Calculated properties

[r2SCAN] zinc-blende indium phosphide in No. 216, W_In, electrically neutral, paramagnetic with 1 unpaired e⁻ (remark: sensitive to a small gap between the defect's levels): W self-force constant along the softest principal axis = 18.6 eV/Å², intermediate principal value of the onsite force-constant tensor Φii of the tungsten atom = 19.0 eV/Å², largest eigenvalue of the on-site force-constant matrix of W = 19.0 eV/Å²